[r2SCAN] β-trisilicon tetranitride, complex of P replacing Si and interstitial H, total spin moment of 0 μB in the +2 charge state and 1 μB in the +1 charge state, with a metastable structure in the +2 charge state (remark: a lower electronic state was found; it has rearranged away from the named sites; one charge is never the lowest (negative U); the pair isn't bound at some charges; such values missed their lab check): ΔE_rel at q = +2, initial geometry q = +1 = 3.86 eV
[HISS] monoclinic hafnium(IV) oxide in P2_1/c, B replacing Hf, M_tot = 1 μ_B at q = 0, M_tot = 0 μ_B at q = -1 (remark: it has rearranged away from the named sites; such values missed their lab check): ΔE_rel at q = 0, initial geometry q = -1 = 1.36 eV, Huang–Rhys factor for lattice relaxation after the charge-state change -1 → 0, evaluated in charge state 0 = 40, ħω_eff, charge state q = 0, along the 0/-1 configuration coordinate = 30 meV, ΔE_rel at q = -1, initial geometry q = 0 = 1.57 eV, Huang–Rhys factor for lattice relaxation after the charge-state change 0 → -1, evaluated in charge state -1 = 42, ħω_eff, charge state q = -1, along the 0/-1 configuration coordinate = 33 meV
[DD-r²SCAN] low quartz (silicon(IV) oxide), Zn replacing Si, M_tot = 1 μ_B at q = -1, M_tot = 0 μ_B at q = -2 (remark: such values missed their lab check): ΔE_rel at q = -1, initial geometry q = -2 = 1.46 eV, Huang–Rhys factor for lattice relaxation after the charge-state change -2 → -1, evaluated in charge state -1 = 42, ħω_eff, charge state q = -1, along the -1/-2 configuration coordinate = 29 meV, ΔE_rel at q = -2, initial geometry q = -1 = 1.76 eV, Huang–Rhys factor for lattice relaxation after the charge-state change -1 → -2, evaluated in charge state -2 = 41, ħω_eff, charge state q = -2, along the -1/-2 configuration coordinate = 37 meV
[HISS] diamond cubic Si in Fd-3m, interstitial Sc, net spin 1 μB at charge +2 and 2 μB at charge +1 (remark: the spin is unsure; such values missed their lab check): ΔE_rel at q = +2, initial geometry q = +1 = 0.07 eV, Huang–Rhys factor for lattice relaxation after the charge-state change +1 → +2, evaluated in charge state +2 = 2.4, ħω_eff, charge state q = +2, along the +2/+1 configuration coordinate = 28 meV, ΔE_rel at q = +1, initial geometry q = +2 = 0.07 eV, Huang–Rhys factor for lattice relaxation after the charge-state change +2 → +1, evaluated in charge state +1 = 2.4, ħω_eff, charge state q = +1, along the +2/+1 configuration coordinate = 28 meV
[DD-r²SCAN] 4H-carborundum, interstitial Ag, total spin moment of 1 μB in the 0 charge state and 0 μB in the -1 charge state, with a metastable structure in the -1 charge state (remark: one charge is never the lowest (negative U); such values missed their lab check): ΔE_rel at q = 0, initial geometry q = -1 = 0.51 eV, Huang–Rhys factor for lattice relaxation after the charge-state change -1 → 0, evaluated in charge state 0 = 11, ħω_eff, charge state q = 0, along the 0/-1 configuration coordinate = 39 meV, ΔE_rel at q = -1, initial geometry q = 0 = 0.47 eV, Huang–Rhys factor for lattice relaxation after the charge-state change 0 → -1, evaluated in charge state -1 = 10, ħω_eff, charge state q = -1, along the 0/-1 configuration coordinate = 41 meV